DFT results

Compound	Space group	System	Method	Result
Ra4Nb6O13	#139	-	GGA-PBEsol	density 8.36 g/cm^3; formation energy with respect to competing phases 26 meV/atom; DOS at E_F 0.18 per eV per atom
(011) AcCu3 surface	#62	-	r²SCAN+rVV10	surface energy γ 1.24 J/m2
LaCoGe2	Cmcm	(130) surface	r²SCAN	work function Φ 4.10 eV
Ba3Ru4Ga12	#123	-	r²SCAN	net magnetization 0.00 μ_B/atom